DFT results

According to PET-OMat-S (machine-learned potential), CdHg3Te2Se2 (C2) has a G_H of 14.00 GPa, a modulus of elasticity (Hill average) of 37.25 GPa, a maximum zone-centre vibrational frequency of the computational cell of 163.1 cm^-1, an energy relative to the composition-weighted average of CdHg3Se4 and CdHg3Te4 in their I-42m forms of 3.451 meV/atom, a ν_H of 0.331 and a polycrystalline longitudinal elastic wave velocity v_l of 2.818 km/s.